Calculated properties

clean wurtzite ZnO(10-10), surface Zn atom (bonded to 3 O, and to Si of the adsorbate; 0.3 Å above the adsorbate-free surface's top heavy atom) beside the adsorbed product of the step SiCl3* → SiCl2* + Cl* (earlier: Si2Cl6 dissociates at its bond to SiCl3; SiCl3 = trichlorosilyl), coverage 0.75 per nm² by r2SCAN ΔSCF on r2SCAN+rVV10 geometries (remark: its lab check passed, but had no case like this; the product may have lower forms) => core-level Zn 2p3/2 binding-energy shift (relative to the substrate's own line) 0.50 eV, initial-state part of the Zn 2p3/2 shift (relative to the substrate's own line) 0.86 eV, final-state (screening) part of the Zn 2p3/2 shift (relative to the substrate's own line) -0.36 eV